NbWFe4 (P-3m1) | r²SCAN | saturation magnetization: 1.41 T | spin polarisation P(E$_{F}$): 29 %
RbKAgCl$_{3}$ (P2$_{1}$/m) | r2SCAN+rVV10 | ΔH$_{f}$: -1.71 eV per atom
NaHg$_{2}$GaF$_{8}$ (P2/m) | r²SCAN | energy above the convex hull: 42 meV per atom | energy of cohesion: 3.24 eV per atom | density: 6.15 g cm⁻³ | E$_{form}$ (SOC): -2.244 eV per atom
BaGa(BO3)F2 (P63/m) | r²SCAN | mean Bader basin volume V$_{Bader}$ of Ba: 22.7 Å^3 | mean Bader basin volume V$_{Bader}$ of Ga: 7.5 Å^3 | mean Bader basin volume V$_{Bader}$ of B: 1.4 Å^3 | mean Bader basin volume V$_{Bader}$ of O: 13.7 Å^3 | mean Bader basin volume V$_{Bader}$ of F: 13.3 Å^3
FePd$_{5}$Pt$_{6}$ (Cmmm) | r²SCAN (remark: metallic, and in good metals electrons carry most of the heat) | Pugh's ratio B/G: 3.02 | speed of sound (longitudinal): 4.45 km/s | shear-wave speed c$_{s}$: 2.13 km/s | Debye sound velocity v$_{D}$: 2.40 km/s | Debye temperature (Θ$_{D}$): 290 K | κ$_{L}$,min: 0.80 W/(m·K)
Mg$_{4}$Pt$_{2}$Au$_{3}$ (C2/m) | r²SCAN | average imaginary part of the interband relative permittivity (800–2500 nm): 37
Sc$_{2}$Pd$_{3}$Ga$_{2}$ (C2/m) | r²SCAN | CIE L*: 75 | CIELAB red-green coordinate a*: 5 | CIELAB b*: 4 | CIE 1976 a,b chroma: 7
UBrClF (R3m) | r2SCAN+rVV10 | electron density-of-states effective mass: 3.0 mₑ | N$_{C}$ (300 K): 1.3e+20 cm^-3 | E(next same-spin CB) − E(lowest CB): 0.02 eV | effective hole mass for density of states calculations: 37 mₑ | effective density of states in the valence band at room temperature: 5.7e+21 cm^-3 | valence-band separation E$_{v1}$ − E$_{v2}$ within the VBM spin channel: 0.00 eV
Rb$_{3}$Ba$_{2}$PaO$_{6}$ (C2/m) | HSE06 | calculated minimum direct band gap: 4.69 eV | calculated fundamental gap including spin–orbit effects: 4.34 eV | calculated direct band gap with SOC: 4.46 eV
MgPt$_{2}$Si (Cmcm) | r²SCAN | total DOS at the Fermi energy calculated with SOC: 0.23 per eV per atom | binding energy per atom relative to free atoms (SOC included): 4.96 eV per atom
RbPbTaO4 (P21/m) | r²SCAN | energy offset between the first and second valence bands: 0.00 eV
NiMnFeS$_{3}$ (P2$_{1}$/m) | HSE06 | calculated energy band gap: 0.00 eV